DFT results

r2SCAN+U run on Li2MnV3O8 [R3] finished: net moment = 0.00 μB/atom
r2SCAN+D4 run on HSCl [P-4] finished: net moment = 0.00 μB/atom
DFT (PBE) run on Rb2ZnSiO4 [Pc] finished: net moment = 0.00 μB/atom
HSE06 hybrid DFT run on Hf2Ta2O9 [P1] finished: net moment = 0.00 μB/atom
r2SCAN+U run on CoGeO3 [Fdd2] finished: net moment = 0.00 μB/atom
r2SCAN+D4 run on AuTeCl [P-3] finished: net moment = 0.00 μB/atom
r2SCANh run on LuTaO4 [P2_1] finished: net moment = 0.00 μB/atom
r2SCAN+rVV10 run on Ag3Bi3Sn2Se8 [C2/m] finished: net moment = 0.00 μB/atom